{"formula": "trigonal Ga3InSSe3", "sg": "P3m1, No. 156", "xc": "SevenNet-0+D3(BJ) (machine-learned potential)", "formation energy [eV per atom]": -0.57}
{"formula": "CoPt", "case": "(110) film, about 11 Å thick, with Si for the outermost Pt", "xc": "DFT-PBEsol", "density of states within about 0.2 eV of the Fermi level [states/eV per atom]": 1.251, "largest spin moment on one atom [μB]": 1.706}